Within DFT (r2SCAN), In on GaN(10-10) is found to have a specific interfacial energy of 1.20 J/m2.
Within r2SCAN+rVV10 with HSE06 band edges, the tungsten ditelluride/Mo$_{0.5}$W$_{0.5}$Te$_{2}$ vdW heterojunction is found to have a CBM of WTe$_{2}$ relative to Mo$_{0.5}$W$_{0.5}$Te$_{2}$ of 0.017 eV.
In0.6875Al0.3125As/GaP0.125Sb0.875 on AlP0.1875Sb0.8125(001) was studied in HSE06 + spin-orbit coupling, where its CBM of GaP$_{0.125}$Sb$_{0.875}$ relative to In$_{0.6875}$Al$_{0.3125}$As equals 0.441 eV, its VBM of In$_{0.6875}$Al$_{0.3125}$As relative to GaP$_{0.125}$Sb$_{0.875}$ equals -0.629 eV, its calculated E$_{g}$(In$_{0.6875}$Al$_{0.3125}$As) equals 0.848 eV and its calculated E$_{g}$(GaP$_{0.125}$Sb$_{0.875}$) equals 0.660 eV.
Within r2SCAN+rVV10, CuZn(110) on MoN(10−11) (δ-MoN structure) is found to have an interfacial cleavage energy of 2.96 J/m2, a W$_{adh}$ (upper limit 2 × metal surface energy) of 2.96 J/m2, a Young contact angle θ$_{Y}$ of 33 deg and an equilibrium interface separation d$_{eq}$ of 2.05 angstrom.